Compound; Case; Theory; Remark; Stable charge state q for E_F anywhere in the Si0.75Ge0.25 band gap [e]
an O vacancy near the interface of SiO2 on Si0.75Ge0.25(001) strained to Si; 0.4 Å into the amorphous SiO2 from interface 1, at a site bonded to 2 Si; HSE06; "one site in one model; shallow levels aren't counted"; 0.00